Simulation summary

ωB97M-V//ωB97X-D3(BJ) gives gaseous ZrCl3(hfac) (name: trichloro(hexafluoroacetylacetonato)zirconium) (remark: not checked against measurements) a vertical ionization energy of 10.77 eV, an adiabatic ionization energy of 10.15 eV, a vertical electron affinity of 2.34 eV, an adiabatic electron affinity of 3.08 eV and an anion vertical detachment energy of 3.70 eV.